optB88-vdW//rev-vdW-DF2 predicts that the dissociation step *Mo(CH<sub>2</sub>CHCHCH<sub>2</sub>)<sub>3</sub> → *Mo(CH<sub>2</sub>CHCHCH<sub>2</sub>)<sub>2</sub> + *CH<sub>2</sub>CHCHCH<sub>2</sub> on O/Mo(110) with 11.4 O atoms per nm² already on the surface (supercell area of 1.75 nm²) (remark: the same calculation in rev-vdW-DF2 missed its lab check on clean surfaces' barriers; the layer has a lower arrangement that the search missed; the barrier may be far too high, as the path may not begin at the reactant's lowest pose; the layer rearranges into a higher form than its reference, and a lower one may exist; only an estimate, as no saddle converged) has an activation energy (E<sub>a</sub>) relative to the adsorbed reactant state of 2.04 eV.